Simulation summary

Within r²SCAN, CaZn₂Si₂ (No. 129) is found to have a ρλ figure of merit along the worst transport axis of 105 ×10⁻¹⁶ Ω m².